O vacancy close to the interface between Al2O3 and 4H-SiC(0001), depth 5.9 Å in a-Al2O3 from interface 1 with the Si face (0001) of 4H-SiC, site with 3 Al neighbours by HSE06 (remark: one site in one model; includes a wider rearrangement of the stack; not converged with the cell's size; a lower structure may be missing; this method missed its lab check) → trap energy E_T − E_V for the +2/0 transition, with E_V of 4H-SiC 1.74 eV, E_C − ε(+2/0) of 4H-SiC 1.39 eV, ε(+2/0) − E_VBM, a-Al2O3 3.89 eV, CTL (+2/0) depth below the a-Al2O3 CBM 1.54 eV
hydroxylated wurtzite ZnO(0001) with a bridging OH density of 5.6 × 10¹⁴ cm⁻², surface O atom (bonded to H and Zn, and to Zn of the adsorbate; donating an H bond to O; 0.5 Å above the adsorbate-free surface's top heavy atom) beside the adsorbed product of the step O-ZnEt* + H2O → O-Zn(OH)* + C2H6 (earlier: ZnEt2 binds at O-H and loses Et as C2H6), adsorbate coverage of 0.92 per nm² by r2SCAN+rVV10 (remark: the slab has an unscreened polarization field; the product may have lower forms) → length of the O–H bond 0.97 Å, length of the O–Zn bond 2.00 Å, interatomic distance of the O-Zn bond (substrate to adsorbate) 1.92 Å, length of the hydrogen bond donated to oxygen, measured between H and the acceptor 1.91 Å
MoCl4_ads → MoCl3_ads + Cl_ads on silicon-terminated tetragonal MoSi2(112) by harmonic transition-state theory on optB88-vdW//rev-vdW-DF2 (remark: the same calculation in rev-vdW-DF2 missed its lab check on barriers; the barrier may be too low, as DFT didn't follow the whole path; it probably has a faster way to split) → log10(k_f/s⁻¹) at 200 °C 12.4, log10(k_f/s⁻¹) at 300 °C 12.4, log10(k_f/s⁻¹) at 400 °C 12.5, log10 of the reverse reaction rate per site in s⁻¹ at unit coverages and 300 °C -4.9, log10 of the fraction of gas-phase collisions with the surface that lead to reaction at 300 °C 0.0
dissociation of WF5(OH) into WF4(OH) and F in the gas phase by B2GP-PLYP-D3(BJ)//ωB97X-D3(BJ) (remark: not checked against measurements) → 0 K bond dissociation energy 4.82 eV
alpha-quartz SiO2 in P3221, B on Si's site next to C on O's site, charge +1, C1 symmetry, local vibrational mode: the 4th highest of 4, shared by the defect's C and B, in a phonon gap by r2SCAN (remark: its lab check passed, but had no case like this) → change in harmonic wavenumber when the defect's boron-11 atom is replaced by boron-10 8.2 cm⁻¹, harmonic isotopic shift Δν relative to ¹²C on ¹³C labeling of the defect's C atom -15.0 cm⁻¹
CH3CH(CH2)CH3 ligand loss, Al(CH3CH(CH2)CH3)F2* → AlF2* + CH3CH(CH2)CH3*, on the Al/Co-terminated (110) face of CoAl by RPBE//rev-vdW-DF2 (remark: an earlier saddle may be higher; no saddle was found on the path) → maximum energy along the proposed reaction path, relative to the adsorbed reactant 0.38 eV, barrier along the proposed path, relative to the gas-phase reactant -0.35 eV
SnO2:S (P42/mnm, 3.12% of the O sublattice, [S] = 1.7×10²¹ cm⁻³), periodic array of neutral dopants, at the undoped r2SCAN lattice, site symmetry m, no spin-orbit coupling by HSE06 on r2SCAN geometries (remark: not checked against measurements; another form is close in energy, and other methods may prefer it) → theoretical mean energy of the second-lowest impurity band in the gap (above the valence band edge) 0.76 eV, theoretical bottom of the second-lowest impurity band in the gap (above the valence band edge) 0.72 eV, theoretical top of the second-lowest impurity band in the gap (above the valence band edge) 0.79 eV, filling of the second-lowest impurity band in the gap 100 %, share on S of the second-lowest impurity band in the gap 51 %, share on S's neighbors of the second-lowest impurity band in the gap 4 %
the reaction SiI3N(CH3)2* → SiI2N(CH3)2* + I* on Si-terminated tetragonal WSi2(112) by rev-vdW-DF2 → d(Si–I) at the transition state for the bond being cleaved 2.83 Å, absolute value of the transition-state imaginary frequency, frozen slab 50 cm⁻¹, net adsorbate charge at the transition state from Bader analysis -0.57 e, ZPE difference between transition state and initial state -0.03 eV
InAs (F-43m) with Be on 1.56% of the In sites (2.8×10²⁰ cm⁻³), periodic array of neutral dopants, at the undoped r2SCAN+rVV10 lattice, no spin-orbit coupling by TASK on r2SCAN geometries (remark: the same calculation in HSE06 missed its lab check) → theoretical doping-induced band gap change between the host-like band edges 0.016 eV
the reaction MoO2Br2* + H* → MoO2Br* + HBr* on Mo(110) precovered with 5.3 H per nm², 1.12 nm² cell by RPBE//rev-vdW-DF2 (remark: it may split as it lands; no saddle, and the path may rise further) → energy barrier of the proposed pathway from the isolated adsorbed reactants 2.40 eV
Al in Fm-3m, (111) cleavage with Mn replacing Al atoms at the fracture plane, Mn areal density 3.63 nm⁻², i.e. 1 per 4 in-plane primitive cells, uncharged cell, interlayer spacing 2.30 Å at the cut by PBEsol on rescaled r2SCAN geometries (remark: the same calculation in r2SCAN missed its lab check) → segregation energy per Mn atom from the bulk to the relaxed fracture surface (negative for an embrittler) 0.34 eV, change in relaxed work of separation ΔW_sep/W_sep,0 relative to the pure crystal 10.1 %
two-atom system of uncharged C and Hg in free space, lowest-energy state found, zero impact parameter, as a function of c.m. collision energy by scalar-relativistic MP2 (remark: not checked against measurements) → r_min(E = 1000 eV) 0.4574 Å, r_min(E = 3000 eV) 0.3031 Å
amorphous indium-zinc oxide (1:3 In:Zn), In atom (bonded to 6 O at 2.12 to 2.30 Å) (the lower in coupling of 2 such), sample 3, generated by quenching, no defect introduced by r2SCAN with semicore states (remark: such values missed their lab check, which had only other elements; a learned potential made the glass) → indium-115 quadrupolar coupling C_Q -74 MHz
HCl-treated bixbyite In2O3(111) (bare before treatment, 10.1 HCl/nm² adsorbed), removal of one surface atom as H2O(g), 1.78 nm² slab cell by r2SCAN+rVV10 (remark: not checked against measurements; a rebuilt layer, which a real surface needn't reach; an upper bound) → ΔE_removal at the most favorable site found, with any ligands drawn from the surface 0.42 eV
SbOF3⁻(g) → SbF3(g) + O⁻(g) by ωB97M-V//ωB97X-D3(BJ) (remark: not checked against measurements; unsure, as CCSD(T) disagrees) → ΔE_diss(0 K) 3.24 eV
layered hexagonal (held flat) GaN with B on 6.25% of the cation sites, stress-free, one quasi-random Ga45B3N48 cell by PBEsol (remark: not checked against measurements) → relative energy with respect to the wurtzite phase 437.8 meV per formula unit